First-principles data

Task: estimate the r²SCAN+rVV10 result for polar orthorhombic (Pca21) HfO2 with Gd on 6.25% of the cation sites and compensating vacancies on 1.56% of the O sites (clamped to the polar phase's (111) plane at +3% biaxial strain, in its own lowest orientation, one quasi-random Hf30Gd2O63 cell).
Answer: average Bader charge of Gd 2.21 e, average Bader charge of Hf 2.73 e and average Bader charge of O -1.37 e

Task: estimate the PBEsol ΔSCF on r²SCAN+rVV10 geometries result for an F atom (in ClF2; bonded to Cl) of reacted ClF3 (split into ClF2 (on O and Zn) and F (on Zn)) on pristine wurtzite ZnO(10-10) (areal coverage of 0.75 per square nanometer) (remark: its lab check passed, but had no case like this; other products may be lower; less sure, as electrons probably drifted into a level that the hole pulls down).
Answer: F 1s core-level binding energy (CLBE, from the surface's pre-adsorption vacuum level, aligned to one measured peak) 690.18 eV

Task: estimate the PBEsol on HSE06 geometries result for interstitial H (charge -1; 0.4 Å into the amorphous SiO2 from the interface; nearest its centre are H at 0.0 Å, Zr at 1.8 Å and O at 2.6 Å) in a stack of bilayer of a-ZrO2 on top of a-SiO2 (remark: atoms' shifts narrowly missed their lab check; one small model of the interface; includes a wider rearrangement of the stack).
Answer: change in initial-state Si 2p binding energy caused by the defect at one atom 3.0 Å from its centre -0.29 eV, initial-state ΔBE(O 1s) due to the defect (single atom, lower ΔBE of 2 site types 3.0 Å from defect center) -0.28 eV, defect-induced initial-state O 1s binding-energy shift for one atom 3.0 Å from the defect center (higher-valued of 2 site types at that distance) -0.10 eV, change in initial-state Si 2p binding energy caused by the defect at one atom 3.2 Å from its centre -0.38 eV, defect-induced initial-state O 1s binding-energy shift averaged over 2 atoms 3.2 Å from the defect center -0.21 eV and change in initial-state Si 2p binding energy caused by the defect at one atom 3.4 Å from its centre 0.16 eV

Task: estimate the LDA result for perovskite-phase SrZrO3 with Ta occupying 1 of the Zr sites and N occupying 1 of the O sites in 8 formula units (minimum-energy configuration among those sampled, fully optimized, P1 symmetry, a ≤ b ≤ c in pseudocubic notation) (remark: not checked against measurements).
Answer: a-axis lattice constant 4.030 Å, cell length b 4.041 Å, lattice constant c 4.071 Å, volume per formula unit 66.30 Å3, mean octahedron–anion–octahedron bond angle 155.2 ° and largest deviation of α, β or γ from 90° 0.5 °

Task: estimate the r²SCAN result for an O atom (bonded to 2 In and 1 Ga; to 3 In and 1 Ga without the defect; 3.40 Å from the defect) at an O vacancy with one H 6.8 Å away (charge +1; as H on metal; the missing O was bonded to 2 In, 1 Ga and 1 Zn; the metals nearest to the vacant site are Zn at 1.9 Å, In at 1.9 Å, Ga at 2.3 Å, In at 2.5 Å and In at 3.4 Å) in amorphous InGaZnO_x (In/Ga/Zn molar ratio 3/2/1) (remark: such values missed their lab check; a learned potential made the glass; includes a lasting rearrangement of the glass).
Answer: C_Q(¹⁷O) 4.78 MHz and quadrupolar asymmetry parameter η_Q 0.29

Task: estimate the rev-vdW-DF2 result for subsurface interstitial B under the N-terminated ε-TaN(10-11) surface (1.2 × 10¹⁴ B atoms/cm², most stable position in the 2.15–4.3 Å depth range).
Answer: lowest of three vibrational eigenfrequencies with only the B atom free to move 427 cm⁻¹, B vib. freq. (fixed host, 2nd highest of 3 modes) 850 cm⁻¹ and frozen-host frequency of the hardest of the three vibrational modes of the boron atom 865 cm⁻¹

Q: What does r²SCAN+rVV10 on r²SCAN geometries give for cleavage through a sheet of Ga on Mo sites in the (100) plane of Mo (Im-3m) (2.52 Ga per nm² or 1 per 4 primitive cells of the plane, neutral cell, cut between atomic planes 1.58 Å apart) (remark: not checked against measurements; r2SCAN probably overstates the clean faces' magnetism)?
A: The change in unrelaxed cleavage energy per Ga atom with respect to the pristine crystal is -2.11 eV, the critical stress σ_c for rigid cleavage, estimated at the r²SCAN peak-stress opening is 41.1 GPa and the relative shift of the maximum traction from the pure-crystal value, estimated at the opening of maximum traction in r2SCAN is -7.7 %.

Q: What does rev-vdW-DF2 give for single Hf atom on free-standing ML 1H-NbS2 with one empty S column (remark: not checked against measurements)?
A: The penetration barrier through the sheet from the landing site is 1.66 eV.

Q: What does binary-encounter-Bethe (BEB) theory on G0W0 levels//ωB97X-D3(BJ) give for gaseous SeCl(OSiMe3) (name: chloro(trimethylsiloxo)selenium) (remark: this method missed its lab check)?
A: The peak total electron-impact ionisation cross-section is 21.9 Å².

Q: What does r²SCAN give for the point defect Gd_Ti in tetragonal BaTiO3 (remark: the perfect host is probably unstable at 0 K)?
A: The Bader charge of the Gd atom in charge state +1 is 2.13 e and the Bader charge of the Gd atom in charge state -1 is 2.12 e.

Task: estimate the HSE06 on r²SCAN geometries result for a Zn atom (bonded to 4 O; 3.51 Å from the defect) at an O vacancy (charge 0; the missing O was bonded to 2 In and 2 Zn; nearest metals Zn at 2.1 Å, Zn at 2.2 Å, In at 2.3 Å, In at 2.6 Å and Zn at 3.3 Å) in amorphous indium zinc oxide with an atomic In:Zn ratio of 1:2 (remark: such values missed their lab check; a learned potential made the glass).
Answer: ⁶⁷Zn NQCC (C_Q) -19.3 MHz

Task: estimate the r²SCAN result for an O atom (bonded to 2 In and 2 Zn at 2.02 to 2.27 Å) in amorphous InGaZnO_x (In/Ga/Zn molar ratio 5/1/3) (sample 6, generated by quenching, no defect introduced) (remark: such values missed their lab check; a learned potential made the glass).
Answer: C_Q(¹⁷O) 3.20 MHz and quadrupolar asymmetry parameter η_Q 0.52

Q: What does LC-ωPBE-D3(BJ)/SMD//B3LYP-D4 with no outer waters give for the aqueous conversion of [TiO(H3SiO4)2(OH)2]²⁻ (distorted square pyramidal, singlet, ligand bound by 2 O, protonated at O ×6) to [TiO(H2SiO4)(H3SiO4)(OH)]²⁻ (tetrahedral, singlet, ligand bound by 2 O, protonated at O ×5) (balanced by liquid water; ligand, in any protonation state: silicate) (remark: not checked against measurements)?
A: The standard Gibbs energy change (ΔG°, 25 °C) is -6.8 kJ/mol.

Q: What does r²SCAN ΔSCF on r²SCAN+rVV10 geometries give for a surface Hf atom (bonded to 6 O, and to N of the adsorbate; 0.9 Å below the adsorbate-free surface's top heavy atom) beside the adsorbed product of the step O-H* + O-Hf(NMe2)3* → (O)2Hf(NMe2)2* + HNMe2 (earlier: Hf(NMe2)4 binds at O-H and loses NMe2 as HNMe2) on hydroxylated monoclinic HfO2(001) surface (7.6 bridging OH/nm²) (areal coverage of 0.95 per square nanometer) (remark: its lab check passed, but had no case like this; its calibration, in a metal, may not carry over; the product may have lower forms; less sure for a transition metal in a compound)?
A: The Hf 4f7/2 core-level binding energy (CLBE, from the surface's pre-adsorption vacuum level, aligned to one measured peak) is 21.34 eV.

Q: What does r²SCAN+rVV10 give for a P-3m1 hexagonal La2O3 (0001) film, free-standing, 6 cation layers (bare (2×2) cell, 1 Y_La per 53 Å², dopants in the outermost cation layer, indexed on a 3.9 × 3.9 × 6.1 Å cell) (remark: not checked against measurements; the k-mesh can miss a band edge)?
A: The ionization energy of the surface near the dopants is 5.58 eV, the VBM depth below the far-side vacuum level is 5.70 eV, the depth of the conduction band minimum below the vacuum level of the face near the dopants is 1.21 eV, the EA (far face) is 1.34 eV and the calculated band gap E_g (counting any surface states) is 4.4 eV.

Q: What does r²SCAN+rVV10 give for the etch step (*NH)2(*O)SiF + HF(g) + H2O(g) → (*NH)2SiF2 + *OH + H2O(g) (HF breaking the Si-O back bond, with H2O as the proton's relay) on amorphous Si2N2O with 1.7 NH2, 3.4 OH and 3.4 NH per nm² (at the Si that starts bonded to F at 1.59, O at 1.64, N at 1.69 and N at 1.71 Å, whose 1.64 Å bond breaks, 1.18 nm² cell) (remark: this method missed its lab check on barriers; a lower path may exist; a proton is already shared or passed in the adsorbed state; its edge-sharing tetrahedra may be unusually reactive; one patch of a glass that a learned potential made; one site of one small amorphous model; the surface is metastable, as it has a lower form)?
A: The activation barrier relative to the adsorbed reactants is 2.26 eV.